Calculated properties

[r2SCAN meta-GGA] In2Au2Mg5 in No. 64: reflectance (λ = 450 nm) = 83 %, reflectance (λ = 550 nm) = 83 %, reflectance (λ = 633 nm) = 82 %, reflectance (λ = 650 nm) = 82 %
[r2SCAN meta-GGA] Ni5Ir3 in P4/mmm: reflectance (λ = 450 nm) = 72 %, reflectance (λ = 550 nm) = 72 %, reflectance (λ = 633 nm) = 74 %, reflectance (λ = 650 nm) = 74 %